Calculations on substitutional Sb at the Ti site 4.2 Å below the Al-terminated γ-TiAl(110) surface (orientation given in four-atom-cell notation) with RPBE on rescaled rev-vdW-DF2 geometries (remark: the same calculation in rev-vdW-DF2 missed its lab check on pure metals) yield a substitution energy (Sb taken from gaseous SbH3 minus 3/2 H2, Ti returned to solid Ti) of 0.01 eV. Calculations on I in place of one Cu atom in the top plane of the Cu(111) surface (I relaxes off the site) with BEEF-vdW on rescaled rev-vdW-DF2 geometries (remark: the same calculation in rev-vdW-DF2 missed its lab check on pure metals) yield a substitution energy (I taken from gaseous HI minus ½ H2, Cu returned to solid Cu) of -1.00 eV and a segregation energy (from the like site 4.1 Å deep, negative if this site is favored) of -3.47 eV.